Computed values

At the DFT-r2SCAN level, the (11$\bar{1}$) surface plane of I$_4$NaY (space group P2/c) shows a surface energy γ of 0.14 J/m2.
At the DFT-r2SCAN level, the (310) surface plane of spinel Sc$_2$Se$_4$Zn shows a surface energy γ of 0.64 J/m2.